DFT results

cubic Ag6AsNO8 (P23); SevenNet-0 (machine-learned potential) (remark: doubtful: the cell and its end members may not have kept one structure); Ag3AsO4–Ag3NO4 mixing energy (P-43n endmembers as reference): 8.392 meV per atom